Calculated properties

- CH2OH adsorbed on CO-precovered Ir(211) with 9.1 CO per nm², 1.09 nm² surface supercell: rev-vdW-DF2 (remark: this method missed its lab check on clean surfaces; the layer rearranges into a higher form than its reference, and a lower one may exist; an adsorbed state may be short-lived) change in E_ads with respect to the pristine surface (positive = less strongly bound) 1.05 eV